Calculated properties

compound, case, method, remark, "charge transition level above the a-In₂O₃ VBM for +1 → 0, at the fixed geometry of the initial charge state [eV]", E_relax after vertical transition (+1 → 0) [eV], "offset ΔQ of the potential energy minima in the configuration coordinate diagram, +1/0 [amu^½ Å]"
O_i point defect near the interface of a-HfO₂ on a-In₂O₃, "layer: amorphous In₂O₃, distance from interface 2: 5.0 Å, bonded atoms: 2 In + 1 O (charge +2), 3 In (charge -2)", HSE06, one site in one model; a metastable level; the glass itself may hold the carrier; includes a wider rearrangement of the stack; the defect moves or rebonds away from this site; not converged with the cell's size; its depth differs with its charge; this method missed its lab check; includes rebonding, 3.17, 2.33, 42.2